Simulation summary

Crystal  Symmetry  System  Theory  Remark  Result  measured
AgCoCu  P3m1  -  DFT (PBE)  not the ground state  density of states within about 0.4 eV of the Fermi energy 0.773 states/eV per atom; spin polarisation of the electronic states near the Fermi level -61.58 %; largest local spin magnetic moment μ_spin 1.663 μ_B  -
AsNb₂P  Cm  (010) face, 6.8 Å film  DFT-LDA  doubtful: it includes the strain energy of another functional's geometry  E_surf 2.8 J/m²  -
CaCdSi2O6  C2/c  neutral Cd-on-Ca antisite, 40-atom cell  B3LYP  -  calculated maximum gap around the Fermi energy 5.283 eV; calculated HOMO-LUMO gap 5.283 eV  -
Ag₁₀PS₈Sb  Cm  -  HSE06+D3(BJ)-ATM  doubtful: it includes the strain energy of another functional's geometry  formation energy referenced to the Cmc21 phases of Ag₅SbS₄ and Ag₅PS₄ 2.766 meV per atom  -
yellow ITl  -  freestanding sheet, 3 layers  DFT-LDA  -  ionisation energy 5.3 eV  ITl (Cmcm): ionisation energy 5.6 eV (p-type)
B₂Co₂La  I4/mmm  (100) face, 5.3 Å film  MACE-MPA-0 (machine-learned potential)  -  E_surf 2.0 J/m²  -
CoPdSi₂  P2₁  (001) face, 4.6 Å film  r2SCAN meta-GGA  -  E_vac − E_F 4.7 eV  -
Hg₃SSeTe₂Zn  Cm  -  DFT (PBEsol)  -  isotropic aggregate V_S 1.467 km/s; elastic-constant Debye temperature T_D 160.3 K  -